Computed values

Cu(110)/trigonal GeO₂(101̄1) was studied in r²SCAN+rVV10, where its shortest distance across equals 2.02 Å and its interface dipole equals -0.868 eV.
Within r²SCAN+rVV10, Pt(111)/ScTaO₄(110) is found to have a shortest distance across of 2.08 Å and an interface dipole of 0.979 eV.
Pnnm NiSb2(010) on Fd-3m Ge(111), fit 4 was studied in r²SCAN+rVV10, where its shortest distance across equals 2.52 Å and its interface dipole equals -0.302 eV.
Within r²SCAN+rVV10, In(001)/AgI(100) is found to have a shortest distance across of 2.88 Å and an interface dipole of -1.13 eV.
Within r²SCAN+rVV10, CoAl(110)/GaF₃(101̄4) is found to have a shortest distance across of 1.81 Å and an interface dipole of -2.64 eV.
CuAl₂(110)/CaS(100) was studied in r²SCAN+rVV10, where its shortest distance across equals 2.39 Å and its interface dipole equals 1.63 eV.
Within r²SCAN+rVV10, YRh₂(110)/GaP(110) is found to have a shortest distance across of 2.27 Å and an interface dipole of -0.649 eV.
Within r²SCAN+rVV10, Ag(110)/CuAlTe₂(110) is found to have a shortest distance across of 2.68 Å and an interface dipole of -0.534 eV.
Within r²SCAN+rVV10, Nb₆C₅(111̄)/trigonal SiO₂(101̄0) is found to have a shortest distance across of 2.19 Å.
Fd-3m ScNi2(110) on Fm-3m CdF2(110) was studied in r²SCAN+rVV10, where its shortest distance across equals 1.95 Å and its interface dipole equals -0.294 eV.
K(110)/ZnF₂(100) was studied in r²SCAN+rVV10, where its shortest distance across equals 2.46 Å and its interface dipole equals -2.22 eV.
Within r²SCAN+rVV10, PrH₂(110)/hexagonal GaN(112̄0) is found to have a shortest distance across of 1.76 Å and an interface dipole of -2.43 eV.